First-principles data

- amorphous SiOCN network in which 11% of the atoms are hydrogen (simulation cell Si$_{40}$O$_{40}$N$_{18}$C$_{10}$H$_{14}$), reaction Si-O + CH3OH → Si-OCH3 + H-O of one molecule with one Si-O bond, local geometry of one site selected for a low transition state: Si–O 1.63 Å, Si–O–Si 144°, 4 O nearest neighbours at the attacked Si, 2 Si at the leaving O: r2SCAN+rVV10 (remark: barely checked against measurements; the glass is a bond-switching model; probably about 0.2 eV too low, to judge by coupled cluster on molecules) transition state energy E$_{TS}$ (referenced to the free gas and pristine glass) 0.00 eV, E$_{TS}$ − E(lowest state of the molecule beside the bond) 0.81 eV
- clean 4H-SiC(11-20) surface, S atom (in SH; bonded to H, and to Si of the surface) of reacted H2S (split into SH (on Si) and H (on C)), adsorbate coverage of 0.93 per nm²: r2SCAN ΔSCF on r2SCAN+rVV10 geometries (remark: not checked against measurements; other products may be lower) shift in S 2p3/2 core ionisation energy relative to sulfur attached to 2 H in H$_2$S gas -3.08 eV, S 2p3/2 CLS in the initial-state approximation, relative to S bonded to 2 H in an isolated H$_2$S molecule -0.40 eV, screening contribution to the S 2p3/2 binding energy shift with respect to S bound to 2 H atoms in gaseous H$_2$S -2.68 eV
- OH-terminated monoclinic ZrO$_2$(-111) (4.5 bridging OH nm⁻²), band of the O-H stretch of hydrogen-bonded OH bonded to two Zr (one mode per cell) at the reacting site after the step O-H* + HfCl4 → O-HfCl3* + HCl, 1.3 nm² per periodic cell: r2SCAN+rVV10 (remark: not checked against measurements; the product may have lower forms) I$_{IR}$ per cell (E ⊥ surface) 46 km/mol
- dissociation of adsorbed CHCHCCHCHCHCC into adsorbed CHCHCCCHCHCC and H on Rh(100): r2SCAN+rVV10//rev-vdW-DF2 (remark: the same calculation in rev-vdW-DF2 missed its lab check; a much lower path may exist) activation energy from the adsorbed reactant 1.25 eV
- alpha-gallium mononitride, Ca–Cd complex (Ca$_{\mathrm{Ga}}$–Cd$_{\mathrm{Ga}}$), overall spin moment 1 μB when the defect charge is +1, 0 μB when it is 0: r²SCAN (remark: the spin is unsure; may be a broken-symmetry spin state; one charge would lose its carrier to a band; depends on the cell's size; such energies were too low in their lab check) vertical photoluminescence energy for electron capture at charge +1 2.36 eV
- trigonal divanadium nitride (V$_2$N) in P-31m, no. 162, Zn diffusing by the vacancy mechanism, V-site substitutional–vacancy pair, vacancy also on the V site: PBEsol on r2SCAN geometries (remark: the same calculation in r2SCAN missed its lab check; a structure wasn't relaxed in its final electronic state) diffusion activation energy at constant vacancy concentration 2.57 eV
- hafnon (hafnium(IV) silicate), La–Ti complex (La$_{\mathrm{Hf}}$–Ti$_{\mathrm{Hf}}$), charge -1, atom: O with 1 Si at 1.58 Å, 1 Hf at 1.98 Å and 1 Ti at 2.69 Å, 2.7 Å from the defect: r2SCAN ΔSCF (remark: such values missed their lab check) ΔE$_B$(O 1s) relative to the perfect crystal -0.93 eV, O 1s BE shift due to initial-state effects, relative to the perfect lattice -0.91 eV, final-state term of the O 1s CLS (referenced to the defect-free bulk) -0.02 eV
- bromine transfer from adsorbed SiHBr$_3$ to the Si-terminated (10-11) surface of hexagonal MoSi$_2$ to form adsorbed SiHBr$_2$: optB88-vdW//rev-vdW-DF2 (remark: not checked against measurements; the surface itself rearranges; a bond is so stretched that an adsorbate may be little more than its pieces) reaction energy relative to isolated adsorbed species, without coadsorbate interactions -1.13 eV
- reaction MoCp(CO)2(NO)* → Mo(CO)2(NO)* + (Cp)* on Mo(321) precovered with 6.6 CO per nm², slab cell with a surface area of 1.67 nm²: r2SCAN+rVV10//rev-vdW-DF2 (remark: the same calculation in rev-vdW-DF2 missed its lab check on clean surfaces' barriers; the layer rearranges into a higher form than its reference, and a lower one may exist; only an estimate, as no saddle converged; the clean surface's value is doubtful) transition-state energy relative to that on the clean surface, both referenced to the gas phase 3.96 eV
- surface reaction Al(CH$_3$)$_3$F_ads → Al(CH$_3$)$_3$_ads + F_ads on RuAl(110), Al/Ru termination: harmonic transition-state theory on RPBE//rev-vdW-DF2 (remark: only an estimate, as no saddle converged) log10 of the backward rate constant in site⁻¹ s⁻¹ at 300 °C and unit coverages 9.9
- cubic wolfram (W) in Im-3m, no. 229, K diffusing by the vacancy mechanism, W-site substitutional–vacancy pair, vacancy also on the W site: optB86b-vdW on r2SCAN geometries (remark: not checked against measurements) E$_m$ (3D) 2.25 eV, highest saddle-point energy for solute jumps, relative to the most stable solute–vacancy pair 0.03 eV, E$_b$(solute–vacancy), with E$_b$ > 0 for attraction 1.05 eV
- amorphous HfO$_2$ film with Ti$_3$AlC(001) top and bottom electrodes, Al atom (bonded to 1 O at 1.82 Å and 8 Ti at 2.70 to 3.16 Å; bonded to the added O; in the electrode's outer plane) at interstitial O (1.8 Å into the amorphous HfO2 from the electrode's outer plane) in a stack: r²SCAN (remark: one small model of the interface; the stack's own moments are left out) Al Bader charge (ground state) -0.36 e
- monoclinic gallium sesquioxide, S–vacancy complex (S$_{\mathrm{O}}$–V$_{\mathrm{O}}$), 3-fold Ga-coordinated O site (mean distance 1.91 Å) and 3-fold Ga-coordinated O site (mean distance 1.87 Å), total magnetic moment 1 μB for q = +1 and 0 μB for q = 0, metastable configuration for q = +1: HSE06 + one-dimensional multiphonon theory (remark: one charge is never the lowest (negative U); from an extrapolated curve; other routes probably dominate; such values missed their lab check badly, and real capture can be far faster) direct NMP electron capture cross section, 300 K, charge state +1 5.1e-15 cm², direct NMP electron capture cross section, 150 K, charge state +1 1.9e-15 cm², direct NMP electron capture cross section, 450 K, charge state +1 1.1e-14 cm², electron capture coefficient C$_n$ at 300 K by direct multiphonon capture, initial charge state +1 1.2e-07 cm³/s, E$_a$ of the electron capture cross section around 300 K, defect initially in charge state +1 0.05 eV
- an O vacancy near the interface of SiO2 on Si(001) (model 2), 1.4 Å into the Si from interface 1, total charge 0, reaction: Si-Si + H2S → Si-SH + H-Si: r2SCAN + harmonic transition-state theory (remark: one path at one site in one model; may include a change elsewhere in the stack; only H's modes are counted; no tunnelling; not checked against measurements) hydrogen/deuterium rate ratio of the forward reaction at 125 °C 3.0, hydrogen/deuterium rate ratio of the forward reaction at 400 °C 2.0, reverse H/D kinetic isotope effect at 125 °C 2.4, reverse H/D kinetic isotope effect at 400 °C 1.8
- cubic Y2O3 in Ia-3, N on O's site next to Si on Y's site, charge -1, spin 1/2, on the Y site with 6 O at a mean 2.28 Å, about C1 symmetry, nucleus: O with 4 Y at 2.21 to 2.30 Å, 4.17 Å from the atom with the most spin: PBEsol on HSE06 geometries (remark: this charge is never the stable one) isotropic part of the ¹⁷O hyperfine tensor -12.4 MHz, anisotropic ¹⁷O hyperfine coupling constant b (A∥ = a + 2b) -2.01 MHz, site spin magnetisation (Voronoi-cell integration) 0.052 electrons
- amorphous Ga-Zn oxide (Ga:Zn = 2:1), O atom (bonded to 2 Ga and 1 Zn; 2.77 Å from the defect) at an O vacancy holding two H (charge 0; as two H on metals; the missing O was bonded to 2 Ga and 1 Zn; nearest metals Ga at 2.0 Å, Zn at 2.0 Å, Ga at 2.3 Å, Ga at 3.2 Å and Ga at 3.2 Å): r²SCAN (remark: not checked against measurements; a learned potential made the glass; with the core hole its sign may differ) initial-state contribution to the O 1s binding energy shift from the average over O atoms in the defect-free film 0.12 eV, initial-state O 1s core-level shift (CLS) from the same atom's binding energy in the pristine structure 0.15 eV